Mg3CdTe4 in P-43m, N on Te's site by r2SCAN+rVV10 with HSE06 band edges (remark: further charges may be stable) => no. of unpaired e⁻ (charge 0) 1, no. of unpaired e⁻ (charge -1) 0.00
chalcopyrite AgInTe2, Te self-interstitial by r2SCAN+rVV10 with HSE06 band edges => no. of unpaired e⁻ (charge +1) 1, no. of unpaired e⁻ (charge 0) 0.00
AuAsO4 in C2/c, O vacancy, site 8f at 0.18 0.09 0.78 by r2SCAN with HSE06 band edges (remark: further charges may be stable) => no. of unpaired e⁻ (charge 0) 0.00, no. of unpaired e⁻ (charge -1) 1
LaMg2NbN4 in Pmn21, no. 31, Co substitutional on Mg by r2SCAN with HSE06 band edges => no. of unpaired e⁻ (charge +2) 5, no. of unpaired e⁻ (charge +1) 4, no. of unpaired e⁻ (charge 0) 3, no. of unpaired e⁻ (charge -1) 2
Rb3Pr3P4S16 in P-1, no. 2, missing S atom, 2i Wyckoff site with reduced coordinates (0.27, 0.08, 0.7) by r2SCAN+rVV10 with HSE06 band edges (remark: further charges may be stable) => no. of unpaired e⁻ (charge +2) 0.00, no. of unpaired e⁻ (charge +1) 1, no. of unpaired e⁻ (charge 0) 0.00
chalcopyrite AgGaS2 in I-42d, no. 122, N substitutional on S by r2SCAN with HSE06 band edges => no. of unpaired e⁻ (charge 0) 1, no. of unpaired e⁻ (charge -1) 0.00
ilmenite-type MgSnO3 in R-3, Mn on Sn's site by r2SCAN with HSE06 band edges => no. of unpaired e⁻ (charge +2) 1, no. of unpaired e⁻ (charge +1) 2, no. of unpaired e⁻ (charge 0) 3, no. of unpaired e⁻ (charge -1) 4
Ca2GeSiN4 in I-4, no. 82, P substitutional on Si by r2SCAN with HSE06 band edges => no. of unpaired e⁻ (charge +1) 0.00, no. of unpaired e⁻ (charge 0) 1, no. of unpaired e⁻ (charge -1) 0.00, no. of unpaired e⁻ (charge -2) 1, no. of unpaired e⁻ (charge -3) 0.00
B-type Y2O3, C substitutional on O, Wyckoff site 2a, x = 0, y = 0, z = 0 by r2SCAN with HSE06 band edges => no. of unpaired e⁻ (charge +4) 0.00, no. of unpaired e⁻ (charge +3) 1, no. of unpaired e⁻ (charge +2) 0.00, no. of unpaired e⁻ (charge 0) 2, no. of unpaired e⁻ (charge -1) 1, no. of unpaired e⁻ (charge -2) 0.00
Cs3Bi2Br9 perovskite, Sn substitutional on Bi by r2SCAN+rVV10 with HSE06 band edges => no. of unpaired e⁻ (charge +1) 0.00, no. of unpaired e⁻ (charge 0) 1, no. of unpaired e⁻ (charge -1) 0.00
alpha-Bi2O2(SeO3), N substitutional on O, 8d site (0.42, 0.15, 0.17) by r2SCAN+rVV10 with HSE06 band edges => no. of unpaired e⁻ (charge +1) 0.00, no. of unpaired e⁻ (charge 0) 1, no. of unpaired e⁻ (charge -1) 0.00
BiSnSbO6 in P312, no. 149, Si substitutional on Sb by r2SCAN with HSE06 band edges (remark: further charges may be stable) => no. of unpaired e⁻ (charge 0) 1, no. of unpaired e⁻ (charge -1) 0.00
AlVO4 in P-1, no. 2, vanadium-on-Al antisite, 2i Wyckoff site with reduced coordinates (0.25, 0.8, 0.09) by r2SCAN with HSE06 band edges => no. of unpaired e⁻ (charge +2) 0.00, no. of unpaired e⁻ (charge +1) 1, no. of unpaired e⁻ (charge 0) 2, no. of unpaired e⁻ (charge -1) 3
Cd3Se2S in Cc, no. 9, missing Cd atom, Wyckoff site 4a, x = 0.02, y = 0.42, z = 0.01 by r2SCAN+rVV10 with HSE06 band edges => no. of unpaired e⁻ (charge +2) 0.00, no. of unpaired e⁻ (charge -1) 1, no. of unpaired e⁻ (charge -2) 0.00
LiTa3O8 in C2/c, no. 15, Li-on-Ta antisite, Wyckoff position 8f (0.24, 0.09, 0.75) by r2SCAN with HSE06 band edges => no. of unpaired e⁻ (charge -4) 0.00
K3P6N11 in P4132, no. 213, missing N atom, 12d site (0.12, 0.2, 0.45) by r2SCAN with HSE06 band edges (remark: further charges may be stable) => no. of unpaired e⁻ (charge +1) 0.00, no. of unpaired e⁻ (charge 0) 1, no. of unpaired e⁻ (charge -1) 0.00, no. of unpaired e⁻ (charge -2) 1, no. of unpaired e⁻ (charge -3) 0.00